{"formula": "SiHCH3(a) → CH3(a) + SiH(a), NiSi(111), Ni/Si termination", "xc": "harmonic transition-state theory on rev-vdW-DF2", "remark": "this method missed its lab check on barriers", "log10 k_f(200 °C) in s⁻¹": 2.6, "log10 k_f(300 °C) in s⁻¹": 4.3, "log10 k_f(400 °C) in s⁻¹": 5.4, "log10 k_b (s⁻¹ per site, unit coverages) at 300 °C": -3.7}
{"formula": "H abstraction from adsorbed SiHOC(CH3)(CHC(CH3)(O)), giving SiOC(CH3)(CHC(CH3)(O))* + H*, on Ru(10-15)", "xc": "harmonic transition-state theory on optB88-vdW//rev-vdW-DF2", "remark": "the same calculation in rev-vdW-DF2 missed its lab check on barriers; a bond is so stretched that an adsorbate may be little more than its pieces", "log10 k_f(200 °C) in s⁻¹": 11.2, "log10 k_f(300 °C) in s⁻¹": 11.5, "log10 k_f(400 °C) in s⁻¹": 11.7}
{"formula": "the reaction SiCl2OCH3* → SiClOCH3* + Cl* on Si-terminated TaSi2(10-12)", "xc": "harmonic transition-state theory on r2SCAN+rVV10//rev-vdW-DF2", "remark": "the same calculation in rev-vdW-DF2 missed its lab check on barriers; the surface itself rearranges", "log10 k_f(200 °C) in s⁻¹": 6.0, "log10 k_f(300 °C) in s⁻¹": 7.0, "log10 k_f(400 °C) in s⁻¹": 7.7, "log10 k_b (s⁻¹ per site, unit coverages) at 300 °C": 7.9}
{"formula": "fragmentation of surface-bound Al(iPr-amd)(CH3) into Al(CH3) and iPr-amd adsorbates on the (110) face of CoAl (Al/Co-terminated)", "case": "iPr-amd: N,N'-diisopropylacetamidinate", "xc": "harmonic transition-state theory on rev-vdW-DF2", "remark": "this method missed its lab check on barriers", "log10 k_f(200 °C) in s⁻¹": 6.6, "log10 k_f(300 °C) in s⁻¹": 7.3, "log10 k_f(400 °C) in s⁻¹": 7.9, "log10 k_b (s⁻¹ per site, unit coverages) at 300 °C": 6.7}
{"formula": "SiCl3OC(CH3)(CHC(CH3)(O))* → acac* + SiCl3* on the Si-terminated PtSi(011) surface (b < a < c)", "case": "acac: acetylacetonate", "xc": "harmonic transition-state theory on r2SCAN+rVV10//rev-vdW-DF2", "remark": "the same calculation in rev-vdW-DF2 missed its lab check on barriers; a lower, chelated state may have been missed; only an estimate, as no saddle converged", "log10 k_f(200 °C) in s⁻¹": -1.5, "log10 k_f(300 °C) in s⁻¹": 1.0, "log10 k_f(400 °C) in s⁻¹": 2.8}
{"formula": "loss of one H atom from adsorbed NH2 to the Ni(111) surface, leaving NH* and H*", "xc": "harmonic transition-state theory on optB88-vdW//rev-vdW-DF2", "remark": "the same calculation in rev-vdW-DF2 missed its lab check on barriers", "log10 k_f(200 °C) in s⁻¹": 6.3, "log10 k_f(300 °C) in s⁻¹": 7.5, "log10 k_f(400 °C) in s⁻¹": 8.3, "log10 k_b (s⁻¹ per site, unit coverages) at 300 °C": 4.0}
{"formula": "loss of one H atom from adsorbed SiHI3 to the Cu(111) surface, leaving SiI3* and H*", "xc": "harmonic transition-state theory on r2SCAN+rVV10//rev-vdW-DF2", "remark": "the same calculation in rev-vdW-DF2 missed its lab check on barriers; it probably has a faster way to split; no saddle was found on the path; further bonds break past the saddle", "log10 k_f(200 °C) in s⁻¹": 10.2, "log10 k_f(300 °C) in s⁻¹": 10.8, "log10 k_f(400 °C) in s⁻¹": 11.2, "log10 k_b (s⁻¹ per site, unit coverages) at 300 °C": -0.3, "common logarithm of the reaction probability per molecule striking the surface from the gas at 300 °C": 0.0}
{"formula": "the reaction Ni(tmeda)Cl2* + Al* → Ni(tmeda)Cl* + AlCl* on Al/Ni-terminated NiAl(110)", "case": "tmeda: tetramethylethylenediamine", "xc": "harmonic transition-state theory on rev-vdW-DF2", "remark": "this method missed its lab check on barriers", "common logarithm of the rate constant of the forward reaction in s⁻¹ per site, at 200 °C and unit coverages": 11.3, "common logarithm of the rate constant of the forward reaction in s⁻¹ per site, at 300 °C and unit coverages": 11.5, "common logarithm of the rate constant of the forward reaction in s⁻¹ per site, at 400 °C and unit coverages": 11.7, "log10 k_b (s⁻¹ per site, unit coverages) at 300 °C": -6.0}
{"formula": "MoI4* + SiI3* -> MoI3* + SiI4* on Si-terminated Mo3Si (110)", "xc": "harmonic transition-state theory on RPBE//rev-vdW-DF2", "remark": "close to its periodic image, so may depend on the cell's size", "common logarithm of the rate constant of the forward reaction in s⁻¹ per site, at 200 °C and unit coverages": -0.7, "common logarithm of the rate constant of the forward reaction in s⁻¹ per site, at 300 °C and unit coverages": 1.7, "common logarithm of the rate constant of the forward reaction in s⁻¹ per site, at 400 °C and unit coverages": 3.3, "log10 k_b (s⁻¹ per site, unit coverages) at 300 °C": 0.1}
{"formula": "dissociation of adsorbed cyclo[C(CH2CH3)(SiH3)CHCHCHCH] into adsorbed EtCp and SiH3 on the Si-terminated IrSi(011) surface (lattice parameters b < a < c)", "xc": "harmonic transition-state theory on RPBE//rev-vdW-DF2", "remark": "a much lower path may exist; it probably has a faster way to split; further bonds break past the saddle", "log10 k_f(200 °C) in s⁻¹": 7.7, "log10 k_f(300 °C) in s⁻¹": 9.0, "log10 k_f(400 °C) in s⁻¹": 9.8, "log10 k_b (s⁻¹ per site, unit coverages) at 300 °C": -2.3, "common logarithm of the reaction probability per molecule striking the surface from the gas at 300 °C": -9.5}
{"formula": "surface step CHC(ads) → C2(ads) + H(ads) on CsCl-structured RuSi(110) with mixed Ru/Si termination", "xc": "harmonic transition-state theory on optB88-vdW//rev-vdW-DF2", "remark": "the same calculation in rev-vdW-DF2 missed its lab check on barriers; the surface itself rearranges", "log10 k_f(200 °C) in s⁻¹": -0.9, "log10 k_f(300 °C) in s⁻¹": 1.5, "log10 k_f(400 °C) in s⁻¹": 3.2, "log10 k_b (s⁻¹ per site, unit coverages) at 300 °C": 6.9}
{"formula": "surface reaction SiF2I2* → SiFI2* + F* on the Ni-terminated δ-Ni2Si(100) surface (axes b < a < c)", "xc": "harmonic transition-state theory on rev-vdW-DF2", "remark": "this method missed its lab check on barriers; the path may rise further; only an estimate, as no saddle converged; further bonds break past the saddle", "log10 k_f(200 °C) in s⁻¹": 9.8, "log10 k_f(300 °C) in s⁻¹": 10.2, "log10 k_f(400 °C) in s⁻¹": 10.5, "log10 k_b (s⁻¹ per site, unit coverages) at 300 °C": 3.5, "common logarithm of the reaction probability per molecule striking the surface from the gas at 300 °C": 0.0}
{"formula": "the reaction HCOOH* + F* → HCOO* + HF* on W(110)", "xc": "harmonic transition-state theory on optB88-vdW//rev-vdW-DF2", "remark": "the same calculation in rev-vdW-DF2 missed its lab check on barriers", "common logarithm of the rate constant of the forward reaction in s⁻¹ per site, at 200 °C and unit coverages": 8.7, "common logarithm of the rate constant of the forward reaction in s⁻¹ per site, at 300 °C and unit coverages": 9.8, "common logarithm of the rate constant of the forward reaction in s⁻¹ per site, at 400 °C and unit coverages": 10.5}
{"formula": "reaction Mo((CH3)3CN)2(N(CH3)2)2* → Mo((CH3)3CN)2(N(CH3)2)* + N(CH3)2* on Mo(110) precovered with 3.4 C2H5 per nm²", "case": "surface cell area 1.75 nm²", "xc": "harmonic transition-state theory on rev-vdW-DF2", "remark": "this method missed its lab check on clean surfaces' barriers; the layer rearranges into a higher form than its reference, and a lower one may exist; the barrier may be too high, as the path starts above the reactants' lowest state; may be too fast, as any rise to the separated fragments isn't counted", "log10 k_f(200 °C) in s⁻¹": 8.6, "log10 k_f(300 °C) in s⁻¹": 9.5, "log10 k_f(400 °C) in s⁻¹": 10.2}
{"formula": "Ir(cyclo-CH2CHCHCHCHCH)* → Ir* + cyclo-CH2CHCHCHCHCH* on Ir(111)", "xc": "harmonic transition-state theory on RPBE//rev-vdW-DF2", "log10 k_f(200 °C) in s⁻¹": -4.7, "log10 k_f(300 °C) in s⁻¹": -2.0, "log10 k_f(400 °C) in s⁻¹": -0.1, "log10 k_b (s⁻¹ per site, unit coverages) at 300 °C": 7.1}
{"formula": "loss of one Cl atom from adsorbed SiCl3 to the Rh(211) surface, leaving SiCl2* and Cl*", "xc": "harmonic transition-state theory on RPBE//rev-vdW-DF2", "remark": "no saddle was found on the path", "log10 k_f(200 °C) in s⁻¹": 13.0, "log10 k_f(300 °C) in s⁻¹": 13.1, "log10 k_f(400 °C) in s⁻¹": 13.1, "log10 k_b (s⁻¹ per site, unit coverages) at 300 °C": 2.1}